Calculated properties

* InAl7N8 [Cm], Sn on In's site, an ordered alloy: DFT (r2SCAN) Q_Bader(Sn), q = +1 2.02 e
* Si(GeH3)(SiH3)(OH)-SiH3/F⁻ etch reaction (SiGe cluster model, Si-Si bond breaking, aqueous), 3 additional explicit water molecules, 1 M etchant, associative mechanism: ωB97M-V/SMD//B3LYP-D4 (remark: this method missed its lab check) Gibbs free energy barrier at 25 °C (largest rise from the reactants or any preceding minimum) 64.5 kJ mol⁻¹, log10 of the Eyring rate constant per bond (s⁻¹) at 25 °C and 1 M etchant 1.5, Eyring log(k_2/M⁻¹ s⁻¹) per bond at 25 °C and infinite dilution 1.5